Calculated properties

crystal	space group	case	theory	remark	result
Mo	Im-3m	ordered alloy with Pt on 1 of 16 Mo sites, neutral Mo15Pt cell of symmetry Pm-3m, in tension along [100], other stresses relaxed	r2SCAN meta-GGA	-	ε_trans along [010] at ε_axial = +1% -0.3 %; ε_trans along [010] at ε_axial = +2.5% -0.7 %; ε_trans along [010] at ε_axial = +5% -1.4 %; ε_trans along [010] at ε_axial = +7.5% -2.2 %; ε_trans along [010] at ε_axial = +10% -2.9 %; ε_trans along [010] at ε_axial = +11.2% -3.4 %
baddeleyite-type hafnium oxide	-	pair made of a C-on-O substitution and a Si-on-Hf substitution (CO–SiHf), O site type: 3 × Hf at mean 2.08 Å, spin polarization 1 μB at q = +3 and 0 μB at q = +2	DD-r2SCAN	it has rearranged away from the named sites; the host also self-traps holes; such values missed their lab check	PL FWHM (0 K, hole capture, initial charge +2) 0.62 eV
the gas-phase ion-pair formation e⁻ + MgCl(NMe2) → MgCl⁻ + NMe2⁺ (rearranged) + e⁻	-	-	CCSD(T)//ωB97X-D3(BJ)	not checked against measurements	thermochemical threshold at 0 K 7.09 eV
α-cristobalite SiO2(101) surface with 4.9 single silanol groups per nm²	-	band of the rock of CH3 bonded to Si (mixed with the antisymmetric Si-C stretch of CH3 bonded to Si; the 2nd highest in wavenumber of 3 such; 2 modes per cell) at the reacting site before the step O-SiMe3* + HfCl4 → O-HfCl3* + SiMe3Cl (earlier: SiMe3(NMe2) binds at O-H and loses NMe2 as HNMe2), A_cell = 1.6 nm²	DFT (PBEsol)	not checked against measurements	absolute IR intensity A per cell (E-field perpendicular to the surface) 0.2 km/mol
hydroxylated α-Al2O3(0001), with 15.3 bridging OH per nm²	-	O atom (in C4H13AlNO; bonded to H and Al; accepting an H bond from O) of the adsorbed product of the step O-AlH2(NEtMe2)* + H2O → O-AlH(OH)(NEtMe2)* + H2 (earlier: AlH3(NEtMe2) binds at O-H and loses H as H2), coverage 0.73 per nm²	r2SCAN ΔSCF on r2SCAN+rVV10 geometries	its lab check passed, but had no case like this; the product may have lower forms	BE(O 1s) relative to E_vac of the surface prior to adsorption (single-line experimental calibration) 534.86 eV; O 1s CLS relative to the substrate component 0.62 eV; initial-state component of the O 1s binding energy shift with respect to the substrate line -0.18 eV; core-hole screening contribution to the O 1s BE shift relative to the substrate signal 0.80 eV
initially clean buckled-dimer Si(100)-p(2×2) with 10.2 Cl atoms added per nm²	-	one impact of a neutral 5 eV H atom, 0° incidence (along the normal), aimed 0.1 Å from the top Si atom, passing an Cl 1.0 Å above the top at 1.85 Å and an Si at the top at 0.10 Å, slab temperature 0 K, at the time the force on the projectile peaks	RPBE on r2SCAN geometries	not checked against measurements; one trajectory, not a mean	E_pot relative to the resting slab plus the isolated projectile 4.92 eV
protolytic elimination of HBr from SiBr4 + (CH3)2NNH2 to form SiBr3NHN(CH3)2 in the gas phase	-	-	PBE0-D3(BJ)//ωB97X-D3(BJ)	-	enthalpy change from reactants to products at 298 K 3.7 kJ mol⁻¹
gaseous NbMe2	-	name: dimethylniobium	binary-encounter-Bethe (BEB) theory on G0W0 levels//ωB97X-D3(BJ)	not checked against measurements	total electron impact ionisation cross-section at 8 eV 0.342 Å²; total electron impact ionisation cross-section at 10 eV 1.25 Å²; total electron impact ionisation cross-section at 12 eV 2.50 Å²; total electron impact ionisation cross-section at 15 eV 4.45 Å²; total electron impact ionisation cross-section at 20 eV 7.58 Å²; total electron impact ionisation cross-section at 30 eV 11.3 Å²
Al3O3N in the amorphous state	-	reaction Al-O + H2 → Al-H + H-O of one molecule with one Al-O bond, site-averaged over 3 representative bonds	rev-vdW-DF2 on r2SCAN+rVV10 geometries	the same calculation in r2SCAN+rVV10 missed its lab check on reaction energies; a learned potential made the glass; the search is unsure in glasses with a metal; at some sites the attacked bond doesn't fully break	energy change on reaction, starting from the free gas and the gas-free glass (negative when favoured) 2.08 eV
ZnO:Bi (P6₃mc) with [Bi] = 5.9×10²⁰ cm⁻³ (1.39% of Zn sites)	-	periodic charge-neutral doping, pristine r2SCAN lattice constants, SOC not included	TASK on r2SCAN geometries	the same calculation in HSE06 missed its lab check	calculated doping-induced band gap change between the host-like band edges 0.125 eV
bilayer of a-SiO2 on top of a-InGaZnO4	-	O atom (bonded to 1 Si at 1.65 Å and 2 In at 2.15 to 2.18 Å; 3.9 Å from the defect's centre; 1.5 Å into the amorphous SiO2 from the interface) at an O vacancy with added H (charge +3; 1.8 Å into the amorphous InGaZnO4 from the interface) in a stack	r2SCAN ΔSCF on HSE06 geometries	atoms' shifts narrowly missed their lab check; one small model of the interface; includes a wider rearrangement of the stack; atoms move off their sites; the passivant doesn't stay bonded at the defect; a lower structure may be missing	O 1s BE shift vs. the same atom without the defect 1.13 eV
clean Y2O3(111) (bixbyite, space group Ia-3)	-	O atom (in C5HF6O2; bonded to C, and to Y of the surface) of reacted hexafluoroacetylacetone (enol) (split into C5HF6O2 (on Y) and H (on O)), coverage 0.52 × 10¹⁴ cm⁻²	r2SCAN on r2SCAN+rVV10 geometries	other products may be lower; less sure, as electrons probably drifted into a level that the hole pulls down	Bader atomic charge q(O) in the core-hole final state, hole charge counted -0.74 e; adsorbate Bader electron gain in the core-hole state (overstates charge transfer) 0.26